Calculated properties

r2SCAN+D3(BJ)-ATM gives substitutional C on the O site (CO) (next to 2 Ga and 1 Ta) in wolframite-type gallium tantalate (space group No. 13) (1 in 16) a substitution energy of 8.11 eV.
SevenNet-0 (machine-learned potential) gives the (110) surface of Ti4RuFe3 (space group P4/mmm) (10.4 Å film) a surface energy of 1.87 J/m2.
HSE06 gives CrRu3 (space group P63/mmc) a formation energy of 0.32 eV/atom.
r2SCAN gives the (110) surface of NiCu3 (space group P4/mmm) (3.5 Å film) a net magnetic moment of 0.16 μB/atom.
PET-OMat-S (machine-learned potential) gives a neutral Te self-interstitial (Te_{i}) in Mo6BaTe8 (space group No. 148) (30-atom cell, from the pure elements) a formation energy of 1.83 eV.
PBEsol+SOC gives the (100) surface of BaAgSn (space group P4/nmm) (9.7 Å film) a density of states within about 0.2 eV of the Fermi level of 0.749 states/eV per atom.
r2SCAN predicts that a (100) slab of Mn4NbP2 (space group No. 136) (6.7 Å film) (remark: doubtful) has a surface energy of 0.58 J/m2.
PBEsol predicts that ZrSc3Mg2 (space group No. 123) has an elastic constant C33 of 71.85 GPa, an elastic constant C44 of 54.48 GPa, a Poisson's ratio (Hill average) of 0.254, a longitudinal speed of sound in a polycrystal of 5.475 km/s, a transverse speed of sound in a polycrystal of 3.145 km/s and an elastic Debye temperature of 366.4 K.
r2SCAN+SOC gives the (11-20) surface of TaCu2 (space group P6/mmm) (8.4 Å film) a calculated band gap of 0.00 eV.
r2SCAN+D4 predicts that a neutral As vacancy (next to 1 Al and 3 Ga) in Ga2AlNAs2 (space group Cm) (36-atom cell) has a density of states within about 0.4 eV of the Fermi level of 0.089 states/eV per atom.
MS0 gives Zn substituting for Pt (next to 3 Ga, 4 Pt and 4 Y) in Y2Pt4InGa (space group P-3m1) (25% Zn) a density of states within about 0.4 eV of the Fermi level of 0.398 states/eV per atom.
HSE06 gives a (10-10) slab of Cs3F2Cl (space group No. 164) (15.2 Å film) an ionization energy of 6.40 eV.
r2SCAN predicts that a neutral Zr vacancy in tetragonal ZrOS (space group P4/nmm) (24-atom cell) (remark: doubtful: the moment doesn't fit the electron count, so bands are partly filled on this k-mesh) has a net spin moment of the cell of 0.733 μB and a largest spin moment on one atom of 0.432 μB.
PBEsol predicts that AlNi6Fe (space group No. 123) has a density of states within about 0.4 eV of the Fermi level of 0.818 states/eV per atom, a spin polarisation near the Fermi level of -30.52 %, a largest spin moment on one atom of 2.789 μB, a magnetocrystalline anisotropy (positive for an easy axis) of 0.007 meV/atom, a magnetocrystalline anisotropy per volume (positive for an easy axis) of 0.102 MJ/m³ and an orbital moment of the most magnetic element of 0.049 μB.
optB86b-vdW+SOC predicts that Ir substituting for Rh (site 1 of 5) in Rh12CoNi3 (space group P4/mmm) (8.33% Ir) (remark: doubtful) has a net spin moment of the cell of 7.901 μB.
HSE06 gives a (100) slab of Ga5Ti2 (space group No. 127) (13.6 Å film) a calculated band gap of 0.00 eV.
HISS gives the (010) surface of Sr4SbBr5 (space group C2/m) (9.2 Å film) an ionization energy of 4.22 eV.
MACE-MPA-0 (machine-learned potential) gives TiZrMg2O6 (space group No. 14) (remark: doubtful: the cell and its end members may not have kept one structure) an energy of mixing from MgTiO3 and MgZrO3 in the Pnma structure of 11.34 meV/atom.
r2SCAN+rVV10 gives a (101) slab of cobalt distannide (space group No. 140) (8.2 Å film) (remark: doubtful: it includes the strain energy of another functional's geometry) a surface energy of 1.02 J/m2.
rev-vdW-DF2 predicts that substitutional Hf on the Y site (HfY) in Sn9Y2Sr (space group No. 123) (1 in 4) has a density of states within about 0.4 eV of the Fermi level of 0.524 states/eV per atom.
HSE06 predicts that a (11-20) slab of NiPtSr2O6 (space group No. 148) (11.1 Å film) has a calculated smallest direct gap of 0.800 eV.
r2SCAN gives Al2Cu2TeSeS2 (space group No. 1) (remark: doubtful) a hole mass (harmonic mean over directions) of 0.566 m_e.
r2SCAN gives a neutral Ag vacancy in AgMnInTe3 (space group P1) (36-atom cell, from the pure elements) a formation energy of 0.80 eV.
HSE06 predicts that YSO (space group No. 64) has a lattice constant a of 12.41 Å, a lattice constant b of 5.649 Å, a lattice constant c of 5.641 Å, a density of 4.600 g/cm³, a mean distance to the nearest neighbour of 2.182 Å and a shortest distance between two atoms of 2.079 Å.
r2SCAN gives In4N3As (space group No. 8) a density of states within about 0.4 eV of the Fermi level of 0.079 states/eV per atom.
optB86b-vdW predicts that pentatantalum trisilicide (space group No. 69) has a density of states within about 0.4 eV of the Fermi level of 0.364 states/eV per atom.
PET-OMat-S (machine-learned potential) predicts that ZrNiCu4 (space group F-43m) has a shear modulus (Hill average) of 50.79 GPa, a Young's modulus (Hill average) of 135.9 GPa, an elastic constant C11 of 208.1 GPa, an elastic constant C12 of 106.3 GPa, an elastic constant C44 of 50.73 GPa and a Poisson's ratio (Hill average) of 0.338.
TM predicts that a (110)-oriented slab of ZnAu2Ni (about 8 Å thick, with Cu for the outermost Au) has a density of states within about 0.2 eV of the Fermi level of 0.606 states/eV per atom.
BEEF-vdW predicts that substitutional Se on the P site (SeP) (site 2 of 6) in Mo3WP6As2 (space group No. 8) (1 in 18) has a density of states within about 0.4 eV of the Fermi level of 0.208 states/eV per atom.
HSE06 predicts that a (001) slab of CuZr4Se4S4 (space group No. 216) (15.6 Å film) (remark: doubtful: it includes the strain energy of another functional's geometry) has a surface energy of 0.42 J/m2.
r2SCAN+D3(BJ)-ATM gives a (11-20) slab of AlPdMg2 (space group No. 194) (10.9 Å film) a work function of 4.24 eV.
r2SCAN gives substitutional Y on the Zr site (YZr) in In5IrZr (space group No. 123) (1 in 4) a lattice constant a of 4.589 Å, a lattice constant c of 7.341 Å, a mean distance from the doped site to its 14 nearest neighbours of 3.273 Å and a change in volume per atom of 1.180 %.